Computed values

With HSE06, we obtain for near-interface Ga vacancy in a pseudomorphic Al0.25Ga0.75N/GaN(0001) heterostructure (4.2 Å into the GaN from interface 2 (N-face (000-1) GaN against Al0.25Ga0.75N), site bonded to 4 N) (remark: one site in one model; this method missed its lab check) a Fermi contact coupling of 14N at the atom carrying the most spin, charge state 0 of 12.4 MHz.
With HSE06, we obtain for an O vacancy with added N near the interface of nitrided SiO2 on the polar faces of 4H-SiC (nitrided a-SiO2 on 4H-SiC(0001), Si face, interface 1, 0.9 Å into the SiO2) (remark: one site in one model; this method missed its lab check) a Fermi contact coupling of 14N at the atom carrying the most spin, charge state 0 of 21.9 MHz.